PET-OMat-S (machine-learned potential) run on Cu3AsS4 (space group P-43m), Be substituting for Cu, 1 in 12 finished: substitution energy E_sub = -1.17 eV
HSE run on Zn₁₁Ca (space group I4₁/amd, tetragonal), Mg_{Zn} (site 1 of 3), 1 in every 22 substituted finished: substitution energy E_sub = -0.26 eV
HSE06+D3(BJ) run on BiSb2Te3 (space group P-3m1), S substituting for Te (next to 3 Sb), 1 in 24 finished: substitution energy E_sub = -0.04 eV
GGA-PBEsol run on FrAu3Se2 (space group P-3m1), Ag substituting for Au, 1 in 18 finished: substitution energy E_sub = -0.05 eV
vdW-DF-C09 run on GaAuMg₂Sr (space group I4mm, tetragonal), Ca_{Mg}, 1 in every 10 substituted (remark: doubtful: it includes the strain energy of another functional's geometry) finished: substitution energy E_sub = 0.13 eV
r2SCAN+rVV10 run on L12 Ni₃Ge, Co_{Ge}, 1 in every 8 substituted finished: substitution energy E_sub = 1.61 eV
MACE-MPA-0 (machine-learned potential) run on MnFe2Co3Ni6 (space group P2/m), Mo substituting for Fe, 1 in 4 finished: substitution energy E_sub = 0.32 eV
GGA-PBEsol run on Ru₄YP₁₂ (space group Im-3, cubic), Cl_{P}, 1 in every 24 substituted finished: substitution energy E_sub = 0.67 eV
MACE-MPA-0 (machine-learned potential) run on HfPdSn (space group P63mc), Mo substituting for Hf, 1 in 12 finished: substitution energy E_sub = 2.59 eV
r²SCAN run on c-Zr3N4 (space group I-43d), F substituting for N, 1 in 16 finished: substitution energy E_sub = -0.99 eV
PET-OMat-S (machine-learned potential) run on TaTiSi (space group P31m, trigonal), As_{Si} (6-fold site), 1 in every 9 substituted finished: substitution energy E_sub = -0.11 eV
GGA-PBEsol run on B2 nickel monoaluminide, Hf_{Ni}, 1 in every 16 substituted finished: substitution energy E_sub = 2.97 eV